BiGd3O6 (R-3) | r²SCAN | volume per atom 15.5 Å³ per atom